When TaNS [R-3m] is calculated with r²SCAN, on the structure from HSE06, of the electrons alone, at long wavelengths, the refractive index from the r2SCAN meta-GGA is 2.960 and the optical birefringence from the r2SCAN functional is 1.372.